First-principles data

formula & space group & method & result \\
\hline
C4H4Al2Br6N2 & P21/c, no. 14 & r2SCAN+rVV10 & mh* (5° from c) 2.8 m_e; effective hole mass parallel to b 6.5 m_e; hole effective mass at 5 degrees from the direction perpendicular to the bc plane 7.7 m_e \\
W4Nb2Ta3 & C2/m, no. 12 & r²SCAN & smallest tungsten–tungsten separation d_min 2.73 Å; smallest niobium–niobium separation d_min 2.76 Å; shortest Ta–W distance 2.77 Å; shortest Ta–Nb distance 2.81 Å \\